Simulation summary

optB88-vdW//rev-vdW-DF2 gives SiH3SiH2 adsorbed on Mo(321) precovered with 6.3 I per nm² (1.11 nm² cell) (remark: the same calculation in rev-vdW-DF2 missed its lab check on clean surfaces; the layer rearranges into a higher form than its reference, and a lower one may exist; an adsorbate has partly split) a ΔE_f [SiH4(g)/H2(g) reference] of -1.37 eV.

RPBE//rev-vdW-DF2 gives atomic H adsorbed on δ-Ni2Si(100) (indexed with b < a < c, Ni termination) pre-dosed to 1.9 Cl per nm² (cell cross-section 1.05 nm^2) (remark: the same calculation in rev-vdW-DF2 missed its lab check on clean surfaces) a formation energy relative to H2(g) of -0.07 eV and an E_ads − E_ads(clean surface), positive if weaker of 0.11 eV.